Relaxed structures from a DFT study of CH4 adsorbed on GaN(0001), with H on three in four of the top Ga atoms

They can include metastable forms and reference structures, such as a clean host or a free molecule. Learned potentials proposed many of the starting structures, and made any amorphous part.

A slab (CGa48H22N48), relaxed in r2SCAN+rVV10 with the first 57 atoms held:
119
Lattice="11.0056 0 0 -5.5028 9.5311 0 0 0 28" pbc="T T F"
H 1.828 0.011 5
H -0.904 1.589 5
H 1.828 3.166 5
H 7.331 3.188 5
H 4.598 4.766 5
H 7.331 6.343 5
H 1.828 6.365 5
H -0.904 7.943 5
H 1.828 9.52 5
N 7.339 0.003 6.02
N 4.586 1.589 5.953
N 10.085 1.589 6.02
N 1.836 3.18 6.02
N 7.339 3.174 6.02
N -0.917 4.766 5.953
N 4.582 4.766 6.02
N -3.667 6.357 6.02
N 1.836 6.351 6.02
N -0.921 7.943 6.02
N 4.586 7.943 5.953
N -3.667 9.528 6.02
Ga 3.708 0.068 6.603
Ga 0.917 1.589 6.64
Ga 6.341 1.589 6.603
Ga 3.708 3.109 6.603
Ga -1.795 3.245 6.603
Ga 0.839 4.766 6.603
Ga 6.42 4.766 6.64
Ga -1.795 6.286 6.603
Ga 3.708 6.422 6.603
Ga 0.917 7.943 6.64
Ga 6.341 7.943 6.603
Ga 3.708 9.463 6.603
N 3.668 0 8.559
N 9.171 0 8.559
N 0.917 1.589 8.559
N 6.42 1.589 8.559
N -1.834 3.177 8.559
N 3.668 3.177 8.559
N 0.917 4.766 8.559
N 6.42 4.766 8.559
N -1.834 6.354 8.559
N 3.668 6.354 8.559
N -4.586 7.943 8.559
N 0.917 7.943 8.559
Ga 1.834 0 9.197
Ga 7.337 0 9.197
Ga -0.917 1.589 9.197
Ga 4.586 1.589 9.197
Ga 1.834 3.177 9.197
Ga 7.337 3.177 9.197
Ga -0.917 4.766 9.197
Ga 4.586 4.766 9.197
Ga -3.668 6.354 9.197
Ga 1.834 6.354 9.197
Ga -0.917 7.943 9.197
Ga 4.586 7.943 9.197
N 1.83 0.007 11.132
N -0.911 1.592 11.134
N 1.828 3.174 11.134
N 7.337 3.184 11.134
N 4.594 4.766 11.132
N 7.338 6.348 11.135
N 1.829 6.358 11.134
N -0.912 7.939 11.135
N 1.831 9.524 11.132
N 4.585 1.589 11.162
N -0.918 4.766 11.159
N 4.586 7.943 11.162
Ga 9.158 0.026 11.774
Ga 0.916 1.59 11.825
Ga 6.448 1.589 11.771
Ga 3.653 3.202 11.773
Ga 9.163 3.163 11.788
Ga 0.934 4.766 11.787
Ga 6.422 4.766 11.824
Ga 3.654 6.33 11.771
Ga -1.842 6.368 11.793
Ga -4.556 7.942 11.773
Ga 0.916 7.942 11.824
Ga -1.849 9.505 11.773
N 9.158 0.021 13.733
N 0.916 1.59 13.735
N 6.442 1.584 13.729
N 3.658 3.199 13.732
N 9.16 3.16 13.74
N 0.938 4.766 13.74
N 6.42 4.766 13.734
N 3.661 6.333 13.729
N -4.561 7.946 13.731
N 0.917 7.943 13.734
N -1.849 9.511 13.731
N -1.843 6.37 13.751
Ga 4.584 1.588 14.004
Ga 4.587 7.944 14.004
Ga -0.916 4.764 14.114
Ga 1.821 0.023 14.489
Ga -0.896 1.589 14.486
Ga 1.825 3.158 14.484
Ga 7.32 3.192 14.476
Ga 4.612 4.766 14.488
Ga 7.323 6.336 14.488
Ga 1.829 6.376 14.477
Ga -0.894 7.947 14.487
Ga 1.821 9.509 14.489
H 7.34 0.009 16.036
H 10.081 1.581 16.035
H 1.848 3.179 16.034
H 7.313 3.155 16.026
H 4.576 4.767 16.036
H 1.864 6.361 16.027
H 7.305 6.372 16.036
H -0.917 7.984 16.035
H -3.665 9.525 16.037
H -1.676 4.199 16.327
H -0.022 5.023 16.32
C -0.948 4.815 16.866
H -1.413 5.752 17.156
H -0.653 4.23 17.736

A slab (CGa48H22N48), relaxed in r2SCAN+rVV10 with the first 57 atoms held:
119
Lattice="11.0056 0 0 -5.5028 9.5311 0 0 0 28" pbc="T T F"
H 1.828 0.011 5
H -0.904 1.589 5
H 1.828 3.166 5
H 7.331 3.188 5
H 4.598 4.766 5
H 7.331 6.343 5
H 1.828 6.365 5
H -0.904 7.943 5
H 1.828 9.52 5
N 7.339 0.003 6.02
N 4.586 1.589 5.953
N 10.085 1.589 6.02
N 1.836 3.18 6.02
N 7.339 3.174 6.02
N -0.917 4.766 5.953
N 4.582 4.766 6.02
N -3.667 6.357 6.02
N 1.836 6.351 6.02
N -0.921 7.943 6.02
N 4.586 7.943 5.953
N -3.667 9.528 6.02
Ga 3.708 0.068 6.603
Ga 0.917 1.589 6.64
Ga 6.341 1.589 6.603
Ga 3.708 3.109 6.603
Ga -1.795 3.245 6.603
Ga 0.839 4.766 6.603
Ga 6.42 4.766 6.64
Ga -1.795 6.286 6.603
Ga 3.708 6.422 6.603
Ga 0.917 7.943 6.64
Ga 6.341 7.943 6.603
Ga 3.708 9.463 6.603
N 3.668 0 8.559
N 9.171 0 8.559
N 0.917 1.589 8.559
N 6.42 1.589 8.559
N -1.834 3.177 8.559
N 3.668 3.177 8.559
N 0.917 4.766 8.559
N 6.42 4.766 8.559
N -1.834 6.354 8.559
N 3.668 6.354 8.559
N -4.586 7.943 8.559
N 0.917 7.943 8.559
Ga 1.834 0 9.197
Ga 7.337 0 9.197
Ga -0.917 1.589 9.197
Ga 4.586 1.589 9.197
Ga 1.834 3.177 9.197
Ga 7.337 3.177 9.197
Ga -0.917 4.766 9.197
Ga 4.586 4.766 9.197
Ga -3.668 6.354 9.197
Ga 1.834 6.354 9.197
Ga -0.917 7.943 9.197
Ga 4.586 7.943 9.197
N 1.829 0.007 11.131
N -0.912 1.593 11.135
N 1.828 3.174 11.135
N 7.337 3.184 11.134
N 4.594 4.767 11.131
N 7.338 6.348 11.135
N 1.828 6.356 11.135
N -0.911 7.939 11.135
N 1.831 9.524 11.132
N 4.586 1.589 11.16
N -0.917 4.766 11.159
N 4.586 7.943 11.163
Ga 9.158 0.026 11.774
Ga 0.916 1.59 11.824
Ga 6.449 1.588 11.77
Ga 3.654 3.203 11.77
Ga 9.163 3.164 11.789
Ga 0.933 4.765 11.791
Ga 6.422 4.767 11.824
Ga 3.653 6.33 11.774
Ga -1.842 6.368 11.791
Ga -4.557 7.941 11.774
Ga 0.917 7.941 11.824
Ga -1.849 9.506 11.77
N 9.158 0.021 13.733
N 0.916 1.589 13.734
N 6.443 1.583 13.728
N 3.662 3.2 13.727
N 9.159 3.161 13.744
N 0.937 4.763 13.747
N 6.421 4.767 13.734
N 3.658 6.332 13.733
N -1.841 6.372 13.747
N -4.561 7.944 13.733
N 0.918 7.942 13.735
N -1.851 9.514 13.727
Ga 4.585 1.589 14.002
Ga 4.586 7.943 14.006
Ga -0.917 4.765 14.119
Ga 1.82 0.022 14.489
Ga -0.896 1.589 14.487
Ga 1.831 3.154 14.478
Ga 7.319 3.192 14.476
Ga 4.612 4.766 14.488
Ga 7.326 6.336 14.488
Ga 1.824 6.373 14.488
Ga -0.895 7.952 14.478
Ga 1.822 9.508 14.489
H 7.34 0.009 16.036
H 10.085 1.577 16.036
H 1.878 3.155 16.027
H 7.301 3.151 16.026
H 4.578 4.763 16.036
H 1.853 6.361 16.037
H 7.325 6.364 16.037
H -0.92 7.997 16.027
H -3.663 9.525 16.036
H -1.798 4.247 16.44
H 0.02 4.293 16.501
H -0.93 5.837 16.547
C -0.912 4.776 16.8
H -0.955 4.711 17.889

A slab (CGa48H22N48), relaxed in r2SCAN+rVV10 with the first 57 atoms held:
119
Lattice="11.0056 0 0 -5.5028 9.5311 0 0 0 28" pbc="T T F"
H 1.828 0.011 5
H -0.904 1.589 5
H 1.828 3.166 5
H 7.331 3.188 5
H 4.598 4.766 5
H 7.331 6.343 5
H 1.828 6.365 5
H -0.904 7.943 5
H 1.828 9.52 5
N 7.339 0.003 6.02
N 4.586 1.589 5.953
N 10.085 1.589 6.02
N 1.836 3.18 6.02
N 7.339 3.174 6.02
N -0.917 4.766 5.953
N 4.582 4.766 6.02
N -3.667 6.357 6.02
N 1.836 6.351 6.02
N -0.921 7.943 6.02
N 4.586 7.943 5.953
N -3.667 9.528 6.02
Ga 3.708 0.068 6.603
Ga 0.917 1.589 6.64
Ga 6.341 1.589 6.603
Ga 3.708 3.109 6.603
Ga -1.795 3.245 6.603
Ga 0.839 4.766 6.603
Ga 6.42 4.766 6.64
Ga -1.795 6.286 6.603
Ga 3.708 6.422 6.603
Ga 0.917 7.943 6.64
Ga 6.341 7.943 6.603
Ga 3.708 9.463 6.603
N 3.668 0 8.559
N 9.171 0 8.559
N 0.917 1.589 8.559
N 6.42 1.589 8.559
N -1.834 3.177 8.559
N 3.668 3.177 8.559
N 0.917 4.766 8.559
N 6.42 4.766 8.559
N -1.834 6.354 8.559
N 3.668 6.354 8.559
N -4.586 7.943 8.559
N 0.917 7.943 8.559
Ga 1.834 0 9.197
Ga 7.337 0 9.197
Ga -0.917 1.589 9.197
Ga 4.586 1.589 9.197
Ga 1.834 3.177 9.197
Ga 7.337 3.177 9.197
Ga -0.917 4.766 9.197
Ga 4.586 4.766 9.197
Ga -3.668 6.354 9.197
Ga 1.834 6.354 9.197
Ga -0.917 7.943 9.197
Ga 4.586 7.943 9.197
N 1.829 0.007 11.131
N -0.912 1.592 11.134
N 1.829 3.174 11.134
N 7.337 3.184 11.134
N 4.594 4.767 11.131
N 7.339 6.348 11.135
N 1.828 6.357 11.134
N -0.912 7.939 11.135
N 1.831 9.523 11.132
N 4.586 1.589 11.161
N -0.917 4.766 11.159
N 4.586 7.943 11.163
Ga 9.158 0.026 11.774
Ga 0.916 1.59 11.824
Ga 6.449 1.588 11.77
Ga 3.654 3.202 11.77
Ga 9.163 3.163 11.789
Ga 0.933 4.765 11.79
Ga 6.422 4.767 11.824
Ga 3.653 6.33 11.774
Ga -1.841 6.368 11.793
Ga -4.557 7.941 11.774
Ga 0.917 7.941 11.825
Ga -1.849 9.506 11.77
N 9.159 0.021 13.734
N 0.916 1.589 13.734
N 6.443 1.582 13.727
N 3.662 3.2 13.728
N 9.159 3.16 13.741
N 0.937 4.764 13.743
N 6.421 4.767 13.734
N 3.658 6.333 13.732
N -4.561 7.944 13.732
N 0.917 7.942 13.735
N -1.851 9.514 13.727
N -1.841 6.371 13.752
Ga 4.585 1.588 14.002
Ga 4.586 7.943 14.006
Ga -0.917 4.763 14.117
Ga 1.82 0.023 14.488
Ga -0.896 1.59 14.488
Ga 1.831 3.155 14.477
Ga 7.319 3.191 14.476
Ga 4.612 4.767 14.488
Ga 7.324 6.337 14.489
Ga 1.825 6.373 14.486
Ga -0.895 7.951 14.482
Ga 1.822 9.508 14.489
H 7.341 0.01 16.036
H 10.084 1.582 16.037
H 1.873 3.164 16.027
H 7.303 3.152 16.026
H 4.577 4.764 16.036
H 1.854 6.36 16.035
H 7.314 6.368 16.038
H -0.922 8.007 16.03
H -3.664 9.525 16.036
H -1.811 4.307 16.385
H 0.014 4.441 16.392
C -0.931 4.794 16.814
H -1.008 5.878 16.763
H -0.913 4.488 17.861

A slab (CGa48H22N48), relaxed in r2SCAN+rVV10 with the first 57 atoms held:
119
Lattice="11.0056 0 0 -5.5028 9.5311 0 0 0 28" pbc="T T F"
H 1.828 0.011 5
H -0.904 1.589 5
H 1.828 3.166 5
H 7.331 3.188 5
H 4.598 4.766 5
H 7.331 6.343 5
H 1.828 6.365 5
H -0.904 7.943 5
H 1.828 9.52 5
N 7.339 0.003 6.02
N 4.586 1.589 5.953
N 10.085 1.589 6.02
N 1.836 3.18 6.02
N 7.339 3.174 6.02
N -0.917 4.766 5.953
N 4.582 4.766 6.02
N -3.667 6.357 6.02
N 1.836 6.351 6.02
N -0.921 7.943 6.02
N 4.586 7.943 5.953
N -3.667 9.528 6.02
Ga 3.708 0.068 6.603
Ga 0.917 1.589 6.64
Ga 6.341 1.589 6.603
Ga 3.708 3.109 6.603
Ga -1.795 3.245 6.603
Ga 0.839 4.766 6.603
Ga 6.42 4.766 6.64
Ga -1.795 6.286 6.603
Ga 3.708 6.422 6.603
Ga 0.917 7.943 6.64
Ga 6.341 7.943 6.603
Ga 3.708 9.463 6.603
N 3.668 0 8.559
N 9.171 0 8.559
N 0.917 1.589 8.559
N 6.42 1.589 8.559
N -1.834 3.177 8.559
N 3.668 3.177 8.559
N 0.917 4.766 8.559
N 6.42 4.766 8.559
N -1.834 6.354 8.559
N 3.668 6.354 8.559
N -4.586 7.943 8.559
N 0.917 7.943 8.559
Ga 1.834 0 9.197
Ga 7.337 0 9.197
Ga -0.917 1.589 9.197
Ga 4.586 1.589 9.197
Ga 1.834 3.177 9.197
Ga 7.337 3.177 9.197
Ga -0.917 4.766 9.197
Ga 4.586 4.766 9.197
Ga -3.668 6.354 9.197
Ga 1.834 6.354 9.197
Ga -0.917 7.943 9.197
Ga 4.586 7.943 9.197
N 1.83 0.007 11.132
N -0.911 1.592 11.134
N 1.828 3.174 11.134
N 7.337 3.184 11.134
N 4.594 4.765 11.132
N 7.338 6.348 11.135
N 1.829 6.358 11.134
N -0.912 7.939 11.135
N 1.831 9.524 11.132
N 4.585 1.589 11.162
N -0.917 4.766 11.158
N 4.586 7.943 11.162
Ga 9.158 0.026 11.774
Ga 0.916 1.59 11.825
Ga 6.448 1.589 11.771
Ga 3.653 3.202 11.773
Ga 9.163 3.163 11.788
Ga 0.934 4.766 11.788
Ga 6.422 4.766 11.824
Ga 3.654 6.33 11.771
Ga -1.842 6.368 11.793
Ga -4.556 7.942 11.773
Ga 0.916 7.942 11.824
Ga -1.849 9.505 11.773
N 9.158 0.021 13.733
N 0.917 1.59 13.736
N 6.442 1.584 13.729
N 3.658 3.199 13.733
N 9.16 3.16 13.74
N 0.938 4.767 13.74
N 6.42 4.766 13.734
N 3.662 6.333 13.729
N -4.561 7.946 13.731
N 0.917 7.943 13.734
N -1.849 9.511 13.731
N -1.844 6.37 13.751
Ga 4.584 1.588 14.004
Ga 4.587 7.944 14.004
Ga -0.916 4.764 14.114
Ga 1.821 0.023 14.489
Ga -0.896 1.588 14.485
Ga 1.824 3.158 14.485
Ga 7.32 3.192 14.476
Ga 4.612 4.766 14.489
Ga 7.323 6.336 14.488
Ga 1.83 6.376 14.476
Ga -0.895 7.946 14.488
Ga 1.821 9.509 14.489
H 7.341 0.009 16.036
H 10.081 1.58 16.035
H 1.847 3.179 16.035
H 7.314 3.155 16.026
H 4.577 4.767 16.036
H 1.864 6.363 16.027
H 7.305 6.372 16.036
H -0.916 7.98 16.036
H -3.665 9.525 16.037
H -1.655 4.188 16.319
H -0.044 5.096 16.317
C -0.946 4.814 16.871
H -1.452 5.714 17.206
H -0.604 4.209 17.709
